First-principles data

[DFT (PBEsol)] NiCo2Pt intermetallic (space group P3m1, trigonal): density of electronic states g(E) within roughly 0.4 eV on either side of the Fermi level = 1.062 states/eV per atom, spin polarization around the Fermi energy = -57.98 %, maximum local spin moment = 1.798 μ_B
[r2SCAN+SOC] titanium aluminum carbide Ti3AlC2 (space group P63/mmc, hexagonal): density of electronic states g(E) within roughly 0.4 eV on either side of the Fermi level = 0.300 states/eV per atom
[HISS] TaN (space group P-62m): density of electronic states g(E) within roughly 0.4 eV on either side of the Fermi level = 0.065 states/eV per atom
[DFT (r2SCAN)] bismuth indium nickel oxide BiInNi2O6 (space group R3, rhombohedral), Bi-site Pb, 1 out of 4: density of electronic states g(E) within roughly 0.4 eV on either side of the Fermi level = 0.253 states/eV per atom, spin polarization around the Fermi energy = 55.83 %, net μ_spin per cell = 9.004 μ_B, maximum local spin moment = 1.402 μ_B
[r2SCAN+SOC] RuNi3Al4 intermetallic (space group Cmmm, orthorhombic), Ru-site Au, 1 out of 4: density of electronic states g(E) within roughly 0.4 eV on either side of the Fermi level = 0.442 states/eV per atom
[DFT (r2SCAN)] Mo2Si3C5 (space group Cm, monoclinic), neutral vacant Si site (site 1 of 2), supercell of 30 atoms: density of electronic states g(E) within roughly 0.4 eV on either side of the Fermi level = 0.361 states/eV per atom
[DFT (PBEsol)] PtCu2Al intermetallic (space group I-4m2, tetragonal), Al-site Ge, 1 out of 8: density of electronic states g(E) within roughly 0.4 eV on either side of the Fermi level = 0.342 states/eV per atom
[DFT (r2SCAN)] Pt5In intermetallic (space group P-62m, hexagonal), Pt-site Co (next to 3 In and 9 Pt), 20% Co substitution: density of electronic states g(E) within roughly 0.4 eV on either side of the Fermi level = 0.767 states/eV per atom, spin polarization around the Fermi energy = -38.43 %, net μ_spin per cell = 2.215 μ_B, maximum local spin moment = 2.110 μ_B
[hybrid DFT (HSE06)] niobium boride Nb3B2 (space group P4/mbm, tetragonal): density of electronic states g(E) within roughly 0.4 eV on either side of the Fermi level = 0.235 states/eV per atom
[r2SCAN+D3(BJ)] Zr4SnSe5Te5 (space group P3m1, trigonal): density of electronic states g(E) within roughly 0.4 eV on either side of the Fermi level = 0.202 states/eV per atom
[DFT (r2SCAN)] Mg3Ni2PdGa3 intermetallic (space group P-6, hexagonal): density of electronic states g(E) within roughly 0.4 eV on either side of the Fermi level = 0.428 states/eV per atom, enthalpy of mixing ΔH_mix from the P-62m end members MgPdGa and MgNiGa = -9.531 meV per atom
[rVV10] La2IrRhAu intermetallic (space group Pm, monoclinic): density of electronic states g(E) within roughly 0.4 eV on either side of the Fermi level = 0.641 states/eV per atom
[DFT (r2SCAN)] Nb8Rh intermetallic (space group I4/mmm, tetragonal), neutral vacant Nb site (next to 13 Nb and 1 Rh), supercell of 27 atoms: density of electronic states g(E) within roughly 0.4 eV on either side of the Fermi level = 0.879 states/eV per atom
[DFT (PBEsol)] Pd3Al intermetallic (space group P4/mbm, tetragonal): density of electronic states g(E) within roughly 0.4 eV on either side of the Fermi level = 0.599 states/eV per atom
[hybrid DFT (HSE06)] Zr3PdZn2 intermetallic (space group P4/mmm, tetragonal), neutral vacant Zn site, supercell of 24 atoms: density of electronic states g(E) within roughly 0.4 eV on either side of the Fermi level = 0.664 states/eV per atom
[hybrid DFT (HSE06)] hafnium niobium titanium carbide Hf3Nb3TiC7 (space group Cm, monoclinic), neutral vacant C site (site 3 of 7), supercell of 42 atoms: density of electronic states g(E) within roughly 0.4 eV on either side of the Fermi level = 0.179 states/eV per atom
[MS0] D019 Ti3Sn (space group P63/mmc): density of electronic states g(E) within roughly 0.4 eV on either side of the Fermi level = 1.098 states/eV per atom
[hybrid DFT (HSE06)] nickel silicide NiSi2 (space group Fm-3m, cubic), Si-site Cd, 1 out of 32 (remark: doubtful): density of electronic states g(E) within roughly 0.4 eV on either side of the Fermi level = 0.235 states/eV per atom
[rVV10] zirconium tin platinum selenide Zr2SnPtSe8 (space group P3m1, trigonal), neutral Se self-interstitial, supercell of 36 atoms: density of electronic states g(E) within roughly 0.4 eV on either side of the Fermi level = 0.185 states/eV per atom
[DFT (PBEsol)] HfZrPtAu intermetallic (space group P4mm, tetragonal): density of electronic states g(E) within roughly 0.4 eV on either side of the Fermi level = 0.704 states/eV per atom, Voigt–Reuss–Hill shear modulus = 66.09 GPa, polycrystalline Young's modulus (Hill) = 174.0 GPa, second-order elastic constant C11 = 208.4 GPa, second-order elastic constant C12 = 134.9 GPa, second-order elastic constant C13 = 126.2 GPa
[DFT (PBEsol)] MoMnFeAl intermetallic (space group P4mm, tetragonal), Mn-site Ti, 1 out of 8: density of electronic states g(E) within roughly 0.4 eV on either side of the Fermi level = 0.751 states/eV per atom
[DFT (PBEsol)] niobium iron phosphide Nb4FeP (space group P4/mcc, tetragonal): density of electronic states g(E) within roughly 0.4 eV on either side of the Fermi level = 0.976 states/eV per atom
[DFT (r2SCAN)] NbIr2Co (space group P4/mmm), Fe substituting for Co, 1 in 8: density of electronic states g(E) within roughly 0.4 eV on either side of the Fermi level = 0.552 states/eV per atom
[DFT (PBEsol)] SrPt3Al2 intermetallic (space group P6/mmm, hexagonal): density of electronic states g(E) within roughly 0.4 eV on either side of the Fermi level = 0.315 states/eV per atom
[DFT (r2SCAN)] La12Y3In intermetallic (space group P4/mmm, tetragonal), neutral vacant La site (site 3 of 5), supercell of 32 atoms (remark: doubtful: the cells may differ in a second way, such as a distortion that only some of them made, so their differences needn't come from the stated change): density of electronic states g(E) within roughly 0.4 eV on either side of the Fermi level = 1.313 states/eV per atom
[hybrid DFT (HSE06)] CaPt4Au8 intermetallic (space group C2/m, monoclinic), neutral Au self-interstitial, supercell of 26 atoms: density of electronic states g(E) within roughly 0.4 eV on either side of the Fermi level = 0.308 states/eV per atom
[DFT (r2SCAN)] Y2Pt4ZnGa3 (space group C222), In substituting for Ga (8-fold site), 1 in 9: density of electronic states g(E) within roughly 0.4 eV on either side of the Fermi level = 0.442 states/eV per atom
[hybrid DFT (HSE06)] scandium ruthenium silver carbide Sc2RuAgC (space group P4/mmm, tetragonal), C-site N, 1 out of 6: density of electronic states g(E) within roughly 0.4 eV on either side of the Fermi level = 0.390 states/eV per atom
[DFT (PBEsol)] WSi5C6 (space group P2, monoclinic): density of electronic states g(E) within roughly 0.4 eV on either side of the Fermi level = 0.393 states/eV per atom
[HSEsol] W2MoVSe8 (space group Pmm2), Nb substituting for W (site 2 of 2), 1 in 4: density of electronic states g(E) within roughly 0.4 eV on either side of the Fermi level = 0.284 states/eV per atom
[DFT (LDA)] hexagonal Ti5Si3, Si-site C, 16.7% C substitution: density of electronic states g(E) within roughly 0.4 eV on either side of the Fermi level = 0.680 states/eV per atom
[r2SCAN+rVV10] PdCo7Si2Ge2 (space group Pm, monoclinic), neutral B interstitial defect, supercell of 24 atoms: density of electronic states g(E) within roughly 0.4 eV on either side of the Fermi level = 0.521 states/eV per atom, spin polarization around the Fermi energy = -26.05 %, net μ_spin per cell = 9.216 μ_B, maximum local spin moment = 1.163 μ_B